DFT results

At the ωB97M-V//r2SCAN+rVV10 level, the reaction OH* + CF3COOH → O2CCF3* + H2O (surface group's replacement) on α-cristobalite SiO2(101) with 4.9 single silanols per nm² (1.63 nm² cell) (remark: not checked against measurements; a higher saddle may lie on the way; the saddle covers only a later part of the step) shows an activation barrier (from the adsorbed state) of 1.02 eV, a transition-state energy (relative to the separated reactants) of 0.17 eV and a reverse barrier (from the adsorbed products) of 0.63 eV.

At the r2SCAN+rVV10 level, monoclinic (P21/c) Hf0.5Zr0.5O2 with uncompensated vacancies on 3.12% of the O sites (clamped to the polar phase's (111) plane at 0% biaxial strain, in its own lowest orientation, one quasi-random Hf16Zr16O62 cell) (remark: the monoclinic phase is strongly distorted) shows a mean Bader charge of Hf of 2.73 e, a mean Bader charge of Zr of 2.54 e and a mean Bader charge of O of -1.36 e.

According to DFT-PBEsol, randomly distributed substitutional Mo on Al sites in RuAl (ruthenium monoaluminide) (Pm3̄m, no. 221) (6.1 per 100 lattice sites, or 12% of the Al sites) has a density of 8.48 g/cm³ and a volume change from the perfect crystal with as many sites (uncertain by 0.5 points or more) of 1.3 %.

According to scalar-relativistic r2SCAN, a pair of neutral Mg and Ar atoms in vacuum (lowest electronic state found, spin-unrestricted) has an expectation value of S² (2.6 Å apart) of 0.00, an expectation value of S² (2.8 Å apart) of 0.00, an expectation value of S² (3 Å apart) of 0.00, an expectation value of S² (3.25 Å apart) of 0.00, an expectation value of S² (3.5 Å apart) of 0.00 and an expectation value of S² (3.75 Å apart) of 0.00.

According to rev-vdW-DF2//r2SCAN+rVV10, the reaction N-H* + MoCl5 → N-MoCl4* + HCl at a full inhibitor layer of benzenethiol (bound by PhSH + NH2* → C6H5S* + NH3; 3.4 per nm²), less one molecule per cell, on amorphous Si₃N₄, surface groups: 4.3 NH₂/nm² + 4.3 NH/nm² (1.16 nm² cell) (remark: not checked against measurements; from a constrained structure, not a true saddle; its edge-sharing tetrahedra may be unusually reactive; one patch of a glass that a learned potential made; the slab has a lower form) has a transition-state energy (relative to the separated reactants) of -0.67 eV, an activation barrier (from the adsorbed state) of 0.44 eV and a shift of the transition-state energy by the inhibitor (inhibited less uninhibited surface, each at its best site) of 0.16 eV.

At the r2SCAN+rVV10 level, a slab model of the antipolar orthorhombic Pbca ZrO₂ (100) surface (free-standing, 6 cation layers) (indexed on a 10.1 × 5.3 × 5.1 Å cell, with 2 × (O added as a peroxide) on each face per 27 Å² cell) (remark: not checked against measurements) shows a mean bond length in cation layer 1 (counted from the surface, mean of both faces) of 2.117 Å, a mean bond length in cation layer 2 (counted from the surface, mean of both faces) of 2.148 Å and a mean bond length in cation layer 3 (counted from the surface, mean of both faces) of 2.149 Å.

At the r2SCAN-D4/SMD//B3LYP-D4 level, the splitting of the silicon–hydrogen bond of Si(SiH₃)F₂–H (a cluster mimicking silicon) by the F⁻ anion in water (3 further explicit waters, etchant at 1 mol/L, associative path) (remark: this method missed its lab check) shows a Gibbs energy barrier at 25 °C (largest rise from the reactants or any minimum reached first, even off the path) of 86.7 kJ/mol and a log10 of the Eyring rate per bond in s⁻¹ (25 °C, 1 mol/L of etchant) of -2.4.

At the DFT-PBEsol level, Y-doped SrTiO₃ perovskite with 1 Y on Ti sites and 1 interstitial hydrogen per 4 f.u. (lowest arrangement found, stress-free, space group P1, pseudocubic axes a ≤ b ≤ c) (remark: the same calculation in PBEsol on the r2SCAN+rVV10 structure missed its lab check) shows an optical permittivity along a of 5.34, an optical permittivity along b of 4.88 and an optical permittivity along c of 4.89.

According to RPBE, the Σ19 (532)[-111] symmetric tilt grain boundary in rock-salt TiN (remark: not checked against measurements) has a work of separation of 1.97 J/m².

At the DFT-HSE06 level, lead on a lattice site (Pb_{C}) in diamond (carbon) (with the pure elements as reservoirs) (remark: not converged with the cell's size; not checked against measurements) shows a formation energy with Fermi level in mid gap of 17.09 eV, a most stable charge with Fermi level in mid gap of 0.00 e and a formation energy with Fermi level at valence band top (charge 0) of 17.09 eV.

According to DFT-r2SCAN, the polar Pca2₁ phase of ZrO₂ with 6.25 cat.% Al and 6.25 cat.% Ta (stress-free, one quasi-random Zr28Al2Ta2O64 cell, uniform polarization reversal with oxygen crossing the cation planes, through Pbcm) (remark: not checked against measurements) has a switching barrier of 141.4 meV per formula unit, an energy of the reversed state relative to the start, with the dopants left in place of 1.0 meV per formula unit and a spontaneous polarization (half the charge switched along c) of 78.5 μC/cm².

At the rev-vdW-DF2 level, SiH₂Cl₂* dissociation to SiH₂Cl* + Cl* over the Ru/Si-terminated CsCl-type RuSi(110) slab (remark: it probably has a faster way to split) shows a Si-Cl distance in the transition state (breaking bond) of 2.88 Å, a magnitude of the transition state's imaginary frequency (rigid slab) of 115 cm-1, a net Bader charge on the adsorbate in the transition state of -0.36 e and a zero-point correction to the forward barrier of -0.04 eV.

At the HSE06 on r2SCAN geometries level, a Zn atom (neighbours O at 1.88, 1.95 and 2.01 Å; nearest metal In at 2.99 Å; 1.8 Å from the defect) at an O vacancy (charge +1; the missing O was bonded to 3 In and 1 Zn; nearest metals Zn at 1.8 Å, In at 2.0 Å, In at 2.3 Å, In at 2.5 Å and Ga at 3.6 Å) in InGaZnO₄ in the amorphous phase (remark: a learned potential made the glass; this form is never the stable one in HSE06) shows a net s spin on the atom (in its PAW sphere) of 0.035 electrons, a net p spin on the atom (in its PAW sphere) of 0.037 electrons and a net d spin on the atom (in its PAW sphere) of 0.005 electrons.

At the PBEsol on r2SCAN geometries level, the I2 stacking fault on (0001) in Ru (elemental ruthenium) (P6₃/mmc, no. 194) (under 2% tensile biaxial strain in the plane) (remark: not checked against measurements) shows a fault energy of 720 mJ/m².

According to HSE06+rVV10 on r2SCAN+rVV10 geometries, single copper adatom on a suspended hexagonal SiO₂ bilayer without defects (remark: not checked against measurements) has a barrier to pass through the sheet from its deepest site of 0.38 eV.

At the r2SCAN ΔSCF on r2SCAN+rVV10 geometries level, a Si atom (bonded to 3 H, and to O of the surface) of intact adsorbed SiH4 on hydroxylated monoclinic HfO₂ (1̄11) facet with 2.3 terminal OH and 2.3 μ-OH groups per nm² (coverage 0.76 per nm²) (remark: not checked against measurements) shows a core-level Si 2p3/2 binding-energy shift (relative to Si bonded to 4 H in gaseous SiH4) of -1.13 eV, an initial-state part of the Si 2p3/2 shift (relative to Si bonded to 4 H in gaseous SiH4) of 0.72 eV and a final-state (screening) part of the Si 2p3/2 shift (relative to Si bonded to 4 H in gaseous SiH4) of -1.85 eV.